Computed values

- CoPdAgIn (space group Pmmm): DFT (r2SCAN) DOS near EF (about ±0.2 eV) 0.383 states/eV per atom, average band velocity magnitude at EF 6.055 10⁵ m/s, electron spin polarization in an energy window around EF -6.39 %, maximum site-projected spin moment 1.926 μB